Relaxed structures from a DFT study of the In vacancy at the P core of the perfect 60° dislocation in InP (F-43m)

They can include metastable forms and reference structures, such as a clean host or a free molecule. Learned potentials proposed many of the starting structures, and made any amorphous part.

The defect in the dipole's cell (In287P288, charge -1), relaxed in r2SCAN:
575
Lattice="19.6787 -20.5315 -0.9592 23.5939 20.5315 0.4259 0 0 16.707" pbc="T T T"
P 25.751 -0.476 -0.327
P 23.922 -3.854 -0.036
In 19.024 -2.976 -0.031
In 26.332 -2.994 -0.04
P 21.707 -7.269 0.144
P 29.087 -7.175 0.15
In 24.111 -6.416 0.109
P 16.683 -3.877 0.098
P 31.576 -3.559 0.101
P 21.566 -17.554 0.188
In 24.041 -16.701 0.152
P 24.165 -14.124 0.212
In 26.609 -13.275 0.221
P 26.648 -10.679 0.201
In 21.784 -9.831 0.208
In 29.075 -9.79 0.225
In 16.895 -6.412 0.232
In 31.516 -6.216 0.198
In 16.827 -16.681 0.26
P 16.959 -14.127 0.331
In 19.36 -13.25 0.259
P 19.382 -10.694 0.268
In 14.619 -9.829 0.399
P 14.532 -7.3 0.422
In 34.21 -2.888 0.405
P 12.241 -10.699 0.534
In 11.972 -2.937 0.518
In 9.76 -6.36 0.561
P 9.619 -3.81 0.561
P 42.215 -0.475 0.562
P 11.564 -0.419 0.559
In 37.501 0.438 0.605
P 7.416 -7.304 0.748
P 35.024 -0.414 0.682
P 38.017 2.961 0.758
In 5.447 -2.943 0.865
In 33.457 4.062 0.931
In 35.86 7.316 0.884
P 6.439 -0.517 1.021
P 33.447 6.567 0.991
In 1.425 0.435 1.066
P 31.101 3.171 1.061
In 31.033 10.708 1.093
In 9.194 0.408 1.187
P 9.29 2.973 1.162
In 11.82 3.765 1.236
P 11.779 6.369 1.234
In 28.668 7.349 1.166
P 28.634 9.875 1.194
P 26.317 6.416 1.299
In 14.209 7.24 1.325
P 21.486 9.808 1.337
P 14.216 9.854 1.259
In 16.652 10.683 1.324
In 23.884 10.684 1.297
P 23.958 13.241 1.331
P 16.731 13.267 1.325
In 26.356 14.142 1.273
P 16.858 2.958 1.447
In 26.444 3.871 1.357
P 19.116 6.39 1.386
In 21.517 7.245 1.369
In 19.177 14.096 1.361
P 19.416 16.659 1.426
P 26.604 16.69 1.365
In 21.879 17.546 1.427
P 14.966 -0.544 1.485
P 24.103 2.953 1.472
In 19.258 3.823 1.482
P 22.144 -0.469 1.748
P 29.32 -0.418 1.729
In 17.279 0.414 1.714
In 24.508 0.419 1.725
In 22.644 -2.995 2.026
In 31.432 0.849 2.028
P 20.264 -3.858 2.073
P 27.671 -3.801 2.085
In 30.114 -2.894 2.127
P 25.369 -7.253 2.209
In 20.477 -6.409 2.226
In 27.788 -6.379 2.222
In 15.462 -2.984 2.171
P 17.966 -17.574 2.333
In 20.395 -16.679 2.28
P 20.541 -14.118 2.339
In 22.965 -13.261 2.302
P 22.998 -10.69 2.296
P 30.276 -10.707 2.327
In 25.417 -9.832 2.282
P 18.098 -7.282 2.317
P 32.729 -7.153 2.309
In 15.815 -13.231 2.429
In 18.192 -9.827 2.361
P 15.805 -10.693 2.472
In 13.333 -6.452 2.518
In 35.203 -6.386 2.451
P 13.163 -3.933 2.526
P 35.4 -3.806 2.499
In 11.021 -9.813 2.593
P 10.946 -7.287 2.619
In 37.922 -2.989 2.557
P 38.608 -0.486 2.68
In 41.074 0.424 2.651
In 12.951 0.267 2.799
In 34.069 0.678 2.81
In 6.274 -6.437 2.854
In 8.758 -3.113 2.877
In 36.964 3.925 2.86
P 6.371 -3.906 2.987
P 34.572 3.16 2.994
P 37.021 6.451 2.951
P 2.608 -0.457 3.127
In 5.157 0.399 3.083
In 32.266 7.38 3.092
P 5.536 2.959 3.211
In 29.921 4.04 3.161
P 29.877 6.549 3.24
P 32.22 9.892 3.163
P 13.056 2.846 3.307
In 8.03 3.776 3.263
P 8.123 6.371 3.283
In 10.576 7.203 3.342
In 27.446 10.714 3.293
In 13.004 10.752 3.336
P 15.433 6.327 3.425
In 25.111 7.27 3.39
P 17.854 9.794 3.416
P 25.068 9.82 3.379
In 20.274 10.654 3.425
P 20.366 13.224 3.443
P 27.476 13.251 3.357
In 22.785 14.106 3.426
P 9.509 -0.717 3.483
P 27.648 3.006 3.45
In 15.507 3.711 3.495
In 22.883 3.83 3.548
P 22.733 6.386 3.459
In 17.851 7.208 3.463
P 23.042 16.663 3.496
In 25.479 17.581 3.453
P 20.507 2.955 3.588
P 18.535 -0.462 3.84
In 20.901 0.411 3.813
In 28.068 0.495 3.777
P 25.749 -0.473 3.851
P 23.919 -3.853 4.139
In 19.013 -2.988 4.138
In 26.329 -2.992 4.137
P 21.702 -7.27 4.321
P 29.084 -7.186 4.325
In 24.106 -6.415 4.284
P 16.671 -3.885 4.278
P 31.574 -3.565 4.275
P 21.554 -17.555 4.365
In 16.835 -16.684 4.432
In 24.018 -16.7 4.351
P 24.157 -14.125 4.392
In 19.362 -13.255 4.435
In 26.601 -13.282 4.412
P 19.38 -10.697 4.445
P 26.645 -10.686 4.379
In 21.782 -9.834 4.384
In 29.074 -9.802 4.404
In 16.889 -6.412 4.402
In 31.513 -6.224 4.374
P 16.961 -14.129 4.505
In 14.615 -9.838 4.568
P 14.527 -7.31 4.587
In 34.207 -2.891 4.579
P 11.435 -0.617 4.58
P 12.221 -10.674 4.657
In 12.106 -3.067 4.686
P 42.213 -0.477 4.724
In 9.821 -6.584 4.795
In 37.509 0.435 4.775
P 7.411 -7.332 4.918
P 9.812 -4.097 4.926
P 35.031 -0.418 4.853
P 38.025 2.958 4.93
In 35.854 7.336 5.036
In 5.354 -2.946 5.1
In 33.458 4.061 5.102
In 1.422 0.436 5.212
P 31.103 3.168 5.232
P 33.448 6.566 5.16
P 6.057 -0.464 5.306
In 28.662 7.34 5.341
In 31.015 10.685 5.267
P 9.206 2.913 5.403
In 11.79 3.567 5.442
P 11.773 6.235 5.43
P 14.205 9.817 5.433
P 28.62 9.864 5.37
In 8.555 0.418 5.513
In 26.441 3.868 5.532
P 26.312 6.412 5.474
In 14.182 7.192 5.494
In 21.501 7.231 5.542
P 21.478 9.796 5.512
In 16.639 10.663 5.498
In 23.876 10.677 5.473
P 23.944 13.234 5.51
P 16.725 13.252 5.498
In 19.172 14.089 5.532
In 26.339 14.136 5.459
P 16.82 2.909 5.623
P 24.101 2.949 5.648
In 19.221 3.79 5.648
P 19.099 6.364 5.558
P 19.418 16.654 5.595
P 26.542 16.684 5.553
In 21.886 17.542 5.586
P 14.867 -0.648 5.654
P 22.146 -0.472 5.939
P 29.322 -0.419 5.903
In 17.165 0.334 5.875
In 24.509 0.416 5.909
In 22.639 -3 6.203
In 31.437 0.845 6.196
P 20.256 -3.858 6.252
P 27.67 -3.802 6.258
In 30.114 -2.896 6.302
P 25.366 -7.252 6.382
In 20.471 -6.409 6.403
In 27.786 -6.38 6.394
In 15.517 -2.978 6.401
P 17.964 -17.575 6.513
In 20.394 -16.684 6.468
P 20.538 -14.122 6.519
In 22.962 -13.265 6.488
P 22.994 -10.692 6.474
P 30.275 -10.731 6.498
In 18.186 -9.827 6.536
In 25.412 -9.831 6.458
P 18.09 -7.282 6.493
P 32.727 -7.165 6.482
In 15.813 -13.234 6.603
P 15.799 -10.696 6.645
In 35.199 -6.393 6.623
In 13.352 -6.489 6.708
P 35.396 -3.811 6.671
In 37.918 -2.991 6.724
In 11.046 -9.919 6.789
P 13.232 -3.98 6.75
In 41.077 0.423 6.822
P 11.004 -7.416 6.853
P 38.609 -0.488 6.854
In 6.283 -6.458 7.026
In 34.074 0.677 6.979
In 36.963 3.93 7.024
In 8.776 -3.165 7.056
P 37.014 6.458 7.106
P 6.379 -3.927 7.159
P 34.572 3.16 7.166
In 29.919 4.026 7.333
In 32.26 7.357 7.265
P 32.218 9.865 7.33
P 2.455 -0.449 7.351
In 4.915 0.452 7.372
P 5.494 2.975 7.426
P 29.871 6.533 7.413
In 8.003 3.781 7.507
P 8.11 6.37 7.478
In 10.577 7.17 7.511
In 13 10.736 7.508
In 27.44 10.707 7.47
P 27.477 13.244 7.532
P 9.47 -0.733 7.643
In 13.554 0.186 7.632
P 13.117 2.793 7.561
P 27.645 2.998 7.624
P 15.438 6.351 7.603
P 22.725 6.379 7.632
In 17.858 7.213 7.636
In 25.103 7.263 7.564
P 17.852 9.795 7.592
P 25.061 9.813 7.554
In 20.271 10.652 7.6
P 20.354 13.22 7.619
In 22.77 14.1 7.604
In 15.52 3.754 7.672
In 22.873 3.823 7.72
P 23.004 16.657 7.679
In 25.428 17.572 7.65
P 20.494 2.95 7.757
P 18.504 -0.471 8.009
P 25.753 -0.478 8.029
In 20.875 0.407 7.99
In 28.072 0.488 7.953
P 23.918 -3.856 8.316
In 19.036 -2.981 8.335
In 26.329 -2.996 8.312
P 31.577 -3.563 8.449
P 21.699 -7.271 8.497
P 29.086 -7.183 8.495
In 24.104 -6.418 8.46
In 31.515 -6.221 8.545
P 16.705 -3.901 8.483
P 21.548 -17.549 8.562
In 16.827 -16.684 8.61
In 24.021 -16.687 8.582
P 24.154 -14.114 8.584
In 19.356 -13.253 8.613
In 26.599 -13.267 8.604
P 19.373 -10.695 8.623
P 26.644 -10.674 8.554
In 21.777 -9.834 8.561
In 29.076 -9.799 8.569
In 16.898 -6.432 8.597
P 16.953 -14.127 8.685
P 11.401 -0.633 8.719
In 14.622 -9.853 8.756
P 14.538 -7.328 8.786
In 12.059 -3.095 8.843
In 34.212 -2.889 8.754
P 12.245 -10.731 8.859
P 42.164 -0.478 8.925
In 37.51 0.441 8.949
In 9.822 -6.652 8.966
P 35.031 -0.414 9.029
P 7.408 -7.375 9.083
P 9.801 -4.167 9.095
P 38.014 2.968 9.104
In 35.865 7.289 9.223
In 5.352 -2.982 9.272
In 33.457 4.051 9.277
P 33.447 6.554 9.336
P 31.101 3.159 9.407
In 31.014 10.646 9.435
P 6.023 -0.493 9.459
In 1.348 0.453 9.454
In 28.656 7.322 9.514
P 28.614 9.844 9.541
P 9.214 2.873 9.605
In 11.793 3.576 9.635
P 11.768 6.24 9.614
P 26.305 6.402 9.647
P 14.202 9.818 9.611
In 23.872 10.671 9.649
In 26.331 14.122 9.632
In 8.52 0.372 9.739
In 26.437 3.858 9.705
P 19.103 6.37 9.733
In 14.179 7.194 9.678
In 21.505 7.231 9.718
P 21.475 9.795 9.687
In 16.636 10.661 9.674
P 16.717 13.25 9.674
P 23.936 13.228 9.683
In 19.161 14.085 9.708
P 26.533 16.67 9.724
P 16.831 2.939 9.8
P 24.095 2.944 9.82
In 19.236 3.8 9.827
P 19.39 16.65 9.773
In 21.845 17.54 9.767
P 14.814 -0.555 9.951
In 17.181 0.382 10.044
P 22.144 -0.477 10.107
P 29.322 -0.423 10.08
In 24.507 0.412 10.081
P 20.267 -3.861 10.442
P 27.673 -3.802 10.433
In 22.648 -3.002 10.385
In 31.438 0.838 10.372
In 15.472 -2.993 10.533
In 30.117 -2.898 10.477
In 25.413 -9.825 10.635
P 25.368 -7.249 10.559
In 20.477 -6.412 10.585
In 27.788 -6.379 10.566
P 17.952 -17.573 10.693
In 20.378 -16.675 10.653
P 20.534 -14.115 10.698
In 22.957 -13.254 10.673
P 22.993 -10.683 10.652
P 30.278 -10.7 10.668
In 18.186 -9.83 10.723
P 18.096 -7.284 10.689
P 32.73 -7.148 10.658
In 15.81 -13.232 10.789
P 15.797 -10.693 10.843
In 35.203 -6.383 10.801
In 13.347 -6.481 10.889
P 13.197 -3.964 10.924
P 35.397 -3.803 10.852
In 37.917 -2.987 10.912
In 11.053 -9.948 10.968
P 11.015 -7.448 11.03
P 38.592 -0.482 11.039
In 41.054 0.426 11.025
In 6.27 -6.51 11.183
In 8.783 -3.287 11.225
In 34.074 0.677 11.159
In 36.962 3.924 11.213
P 6.361 -3.992 11.322
P 34.569 3.16 11.348
P 37.014 6.451 11.309
In 32.26 7.345 11.442
P 2.476 -0.458 11.54
In 4.948 0.456 11.528
In 29.918 4.019 11.51
P 32.218 9.852 11.508
P 5.557 2.964 11.616
P 8.121 6.377 11.646
P 29.869 6.527 11.588
In 27.433 10.681 11.642
In 10.572 7.21 11.684
In 25.102 7.252 11.74
P 25.053 9.8 11.729
In 13.005 10.757 11.681
P 27.46 13.213 11.701
P 13.1 2.86 11.775
P 27.642 2.995 11.8
In 8.129 3.772 11.778
P 15.445 6.357 11.782
P 22.724 6.374 11.809
In 17.863 7.217 11.812
P 17.854 9.799 11.768
In 20.271 10.652 11.775
P 20.348 13.22 11.793
In 22.763 14.096 11.776
P 22.979 16.655 11.846
In 25.395 17.572 11.801
In 13.353 0.267 11.887
P 20.501 2.95 11.934
In 15.525 3.758 11.857
In 22.88 3.819 11.897
P 9.279 -0.84 11.98
In 28.071 0.487 12.129
P 18.503 -0.467 12.165
P 25.752 -0.48 12.203
In 20.881 0.406 12.156
P 23.926 -3.856 12.496
In 19.021 -2.983 12.507
In 26.335 -2.997 12.49
In 24.112 -6.417 12.639
P 16.672 -3.868 12.646
P 31.577 -3.559 12.628
P 21.543 -17.549 12.734
In 24.016 -16.7 12.727
P 26.646 -10.67 12.729
In 21.782 -9.83 12.741
In 29.074 -9.783 12.742
P 21.707 -7.269 12.677
P 29.086 -7.171 12.672
In 31.516 -6.216 12.724
In 16.824 -16.683 12.793
P 24.162 -14.12 12.753
In 19.356 -13.253 12.794
In 26.609 -13.264 12.767
P 19.381 -10.696 12.803
In 16.885 -6.407 12.773
P 16.956 -14.129 12.865
In 14.61 -9.826 12.943
In 34.209 -2.888 12.935
P 14.522 -7.293 12.984
In 12.023 -3.075 13.021
P 11.226 -0.649 13.023
P 12.232 -10.701 13.069
In 9.816 -6.721 13.141
P 42.187 -0.473 13.108
In 37.499 0.438 13.137
P 35.023 -0.413 13.212
P 7.393 -7.395 13.258
P 9.826 -4.251 13.26
P 38.014 2.961 13.29
In 5.19 -3.137 13.399
In 35.86 7.313 13.416
In 33.457 4.059 13.46
P 33.446 6.564 13.522
P 5.994 -0.709 13.566
In 1.383 0.446 13.645
P 31.1 3.168 13.59
In 31.007 10.631 13.612
P 9.365 2.729 13.732
In 28.655 7.315 13.692
P 28.607 9.835 13.72
In 11.721 3.727 13.799
P 11.81 6.356 13.782
P 26.303 6.398 13.827
P 14.223 9.867 13.786
In 23.863 10.65 13.825
In 26.296 14.061 13.801
P 8.18 -0.582 13.928
In 26.439 3.856 13.884
P 19.106 6.375 13.911
In 21.507 7.227 13.895
In 14.214 7.257 13.85
P 21.467 9.788 13.864
In 16.657 10.691 13.851
P 23.904 13.201 13.858
P 16.732 13.273 13.853
In 19.177 14.1 13.889
P 26.401 16.6 13.886
P 14.832 -0.541 14.042
P 24.097 2.943 14
P 16.845 2.951 13.98
In 19.25 3.806 14.005
P 19.412 16.662 13.956
In 21.875 17.545 13.96
In 17.202 0.394 14.202
P 22.145 -0.475 14.276
P 29.321 -0.419 14.258
In 24.509 0.412 14.255
P 20.264 -3.858 14.609
P 27.675 -3.801 14.615
In 22.646 -3.001 14.557
In 31.432 0.848 14.557
P 25.372 -7.249 14.739
In 27.792 -6.378 14.749
In 15.452 -2.979 14.72
In 30.117 -2.894 14.657
In 20.384 -16.674 14.828
In 22.963 -13.255 14.838
P 22.999 -10.685 14.828
P 30.275 -10.672 14.847
In 25.419 -9.826 14.813
P 32.732 -7.142 14.838
In 20.478 -6.409 14.759
P 17.957 -17.573 14.871
P 20.539 -14.115 14.874
In 18.189 -9.825 14.894
P 18.098 -7.279 14.851
In 15.811 -13.231 14.964
P 15.803 -10.692 15.009
In 35.207 -6.38 14.981
P 35.401 -3.801 15.031
In 8.574 -2.986 15.044
In 13.32 -6.417 15.08
P 13.155 -3.887 15.135
In 37.923 -2.988 15.091
In 11.041 -9.885 15.182
P 38.599 -0.484 15.218
In 41.061 0.425 15.202
P 10.986 -7.373 15.262
In 34.067 0.679 15.342
In 6.26 -6.526 15.362
In 36.96 3.926 15.392
P 6.307 -4.015 15.452
P 34.568 3.162 15.527
P 37.016 6.454 15.488
In 32.263 7.368 15.627
P 2.589 -0.462 15.69
In 5.134 0.403 15.729
P 5.575 2.951 15.739
In 8.125 3.757 15.673
In 29.92 4.033 15.692
P 32.218 9.879 15.697
P 8.128 6.37 15.811
P 29.873 6.541 15.771
In 10.562 7.248 15.835
In 27.432 10.679 15.825
P 13.153 2.961 15.89
In 25.104 7.253 15.921
P 17.868 9.824 15.946
P 25.053 9.8 15.909
In 13.01 10.765 15.861
P 27.452 13.209 15.877
In 13.605 0.405 16.031
P 27.646 3.003 15.981
In 15.569 3.823 16.033
P 15.471 6.409 15.957
P 22.725 6.377 15.989
In 17.889 7.247 15.993
In 20.286 10.667 15.956
P 20.364 13.234 15.975
In 22.781 14.107 15.963
P 23.019 16.663 16.041
In 25.448 17.579 16.023
P 20.504 2.955 16.116
In 22.882 3.822 16.077
P 18.51 -0.459 16.336
In 20.886 0.409 16.326
In 28.07 0.492 16.308
